When AlCaNaF6 (No. 188) (ion: Ca, by: vacancy, directions: 1) is calculated with r2SCAN (on a learned potential's structures, which DFT didn't relax again where its forces were small, with any size correction from that potential's own relaxations), the migration barrier for vacancy-mediated Ca diffusion is 1.19 eV.